[LAK] MoSn2 (space group P6_222, no. 180), r2SCAN structure: mean Fermi velocity = 3.98 ×10⁵ m/s
[GGA-PBEsol] ZrRu3C (space group Pm-3m, no. 221), r2SCAN structure: mean Fermi velocity = 5.72 ×10⁵ m/s
[r2SCAN + spin-orbit coupling] Mg3Au (space group P6_3/mmc, no. 194), r2SCAN structure: mean Fermi velocity = 9.16 ×10⁵ m/s
[HSE06 hybrid DFT] Zr3Cu4Si6 (space group I4/mmm), r2SCAN structure: mean Fermi velocity = 7.31 ×10⁵ m/s
[r2SCAN meta-GGA] ZrPtSi (space group Pnma, no. 62), r2SCAN structure, axes b < a < c: mean Fermi velocity = 3.41 ×10⁵ m/s
[GGA-PBEsol] KNb4O6 (space group P4/mmm, no. 123), r2SCAN structure: mean Fermi velocity = 4.86 ×10⁵ m/s
[GGA-PBEsol] BaNi2Ge2 (space group I4/mmm), r2SCAN structure: mean Fermi velocity = 5.46 ×10⁵ m/s
[HSE06 hybrid DFT] filled skutterudite BaRu4Sb12, r2SCAN structure: mean Fermi velocity = 3.71 ×10⁵ m/s
[r2SCAN + spin-orbit coupling] TaZn2 (space group P63/mmc), r2SCAN structure: mean Fermi velocity = 3.97 ×10⁵ m/s
[r2SCAN meta-GGA] Ca3Tl5 (space group Cmcm, no. 63), r2SCAN structure, axes b < a < c: mean Fermi velocity = 5.87 ×10⁵ m/s
[GGA-PBEsol] V3Zn2N (space group P4132), r2SCAN structure: mean Fermi velocity = 1.78 ×10⁵ m/s
[LAK] Lu3NiGa5 (space group P-62m, no. 189), r2SCAN structure: mean Fermi velocity = 5.54 ×10⁵ m/s
[HSE06 hybrid DFT] Chevrel-phase AgMo6Se8, r2SCAN structure: mean Fermi velocity = 2.00 ×10⁵ m/s
[r2SCAN meta-GGA] Ca5Pb3 (space group P6_3/mcm, no. 193), r2SCAN structure: mean Fermi velocity = 2.61 ×10⁵ m/s
[r2SCAN + spin-orbit coupling] SrAl2 (space group Imma, no. 74), r2SCAN structure, axes a < c < b: mean Fermi velocity = 6.43 ×10⁵ m/s
[LAK] V3GeN (space group Cmcm), r2SCAN structure, axes a < c < b (remark: a lower, magnetic state may exist): mean Fermi velocity = 3.04 ×10⁵ m/s